Formula, Symmetry, Case, Theory, Remark, Substitutional energy [eV]
Sr2RuCo3Ge4, C222, "Au substituting for Co (site 2 of 3), 1 in 9", PBEsol, doubtful: it relaxed to a cell whose proportions differ from the given one's by over 8%, 0.3
SnGe5, P1, "Si replacing Sn (Si_Sn) (site 2 of 2), 1 out of 6", PBEsol, -, -0.1
TiSi2, P3212, "Mg substituting for Ti, 1 in 9", HSE06, -, 2.9
Nb5Se4, I4/m, "S replacing Se (S_Se), 1 out of 12", SG4, -, -0.4
AsNbO4, P-1, "Sn replacing As (Sn_As), 1 out of 6", MS-PBEl, doubtful: it includes the strain energy of another functional's geometry, 1.1
Y2Pd5Cu5, Pmmm, "Cd substituting for Pd (next to 4 Cu, 5 Pd and 3 Y), 1 in 10", PET-OMat-S (machine-learned potential), -, 0.8
ZnRh4Sc3, R-3m, "Hf replacing Sc (Hf_Sc) (14-fold site), 1 out of 12", HSE06, -, 0.0
GaLa3, P63/mmc, "Al replacing Ga (Al_Ga), 1 out of 6", MS1, doubtful: it includes the strain energy of another functional's geometry, 0.3
Al6ZrSc2, P6/mmm, "Hf replacing Zr (Hf_Zr), 1 out of 6", HSE06, -, 0.4
Zn3PBrI2, Pm, "Ge replacing P (Ge_P), 1 out of 4", r²SCAN+D3(BJ)-ATM, doubtful: it includes the strain energy of another functional's geometry, 2.3
211 MAX phase AlNb2C, -, "Ge replacing Nb (Ge_Nb), 1 out of 16", mBEEF, doubtful: it includes the strain energy of another functional's geometry, 4.3
HgCd3Se4, Pmn21, "Tl replacing Hg (Tl_Hg), 1 out of 4", LDA, doubtful: it includes the strain energy of another functional's geometry, 0.5
Ca2Rh3Pt, R-3m, "Co substituting for Rh, 1 in 12", HSE06, doubtful: it includes the strain energy of another functional's geometry, 0.1
corundum-type In2O3, -, "Au replacing In (Au_In), 1 out of 12", HSE06, -, 5.9
NbTaHf, P3m1, "Ti replacing Nb (Ti_Nb), 1 out of 9", MS1, doubtful: it includes the strain energy of another functional's geometry, 0.2
rock-salt InP, Fm-3m, "Al substituting for In, 1 in 16", optB88-vdW, doubtful: it includes the strain energy of another functional's geometry, -0.7
GaInAsSb, Pmn21, "Al replacing Ga (Al_Ga), 1 out of 8", r2SCAN, -, -0.3
Y2PtNiC, P4/mmm, "Pd substituting for Ni, 1 in 6", MACE-MPA-0 (machine-learned potential), -, 0.6
Ge6SSe3Te2, P3m1, "I replacing Te (I_Te) (site 2 of 2), 1 out of 6", r2SCAN, -, 0.9
Ba5SSe4, Immm, "P replacing Se (P_Se) (site 2 of 2), 1 out of 20", PBEsol, -, 3.2
InAu6, P4/mmm, "Cd replacing In (Cd_In), 1 out of 4", MS0, doubtful: it includes the strain energy of another functional's geometry, 0.0
TiSc2SrO6, Pmn21, "Y replacing Sr (Y_Sr), 1 out of 4", r2SCAN, -, -0.7
Zr3In2Al, P4/mmm, "Tl substituting for Al, 1 in 4", r²SCAN+SOC, doubtful: it includes the strain energy of another functional's geometry, 0.7
orthorhombic perovskite SnSrO3, Pnma, "S replacing O (S_O) (5-fold site), 1 out of 24", HSE06, -, 3.8
ZnPd3Y2Si4, P-4m2, "Au replacing Pd (Au_Pd) (4-fold site), 1 out of 12", PBEsol, -, 0.7
Al2GaN2As, P3m1, "Hg replacing Al (Hg_Al) (site 3 of 4), 1 out of 16", LDA, doubtful: it includes the strain energy of another functional's geometry, 3.3
K₂AuBr₄, P4/mmm, "substitutional Rb impurity at the K site, 1/8 substitution", HSE06, -, 0.0
In4P2AsSb, Cm, "Ge replacing As (Ge_As) (site 2 of 2), 1 out of 6", PET-OMAD-S (machine-learned potential), -, 0.9
B20 CoSi, -, "Mo replacing Co (Mo_Co), 1 out of 16", r2SCAN, -, 1.8
Ag2SeO3, P21/c, "Ga substituting for Se, 1 in 8", PBEsol, -, -0.4
In8SeS7, Pm, "Br replacing S (Br_S) (site 1 of 7), 1 out of 14", r²SCAN-L, doubtful: it includes the strain energy of another functional's geometry, 0.8
Au2MgF8, C2/m, "O replacing F (O_F) (site 1 of 3), 1 out of 24", r²SCAN+D3(BJ), -, 2.9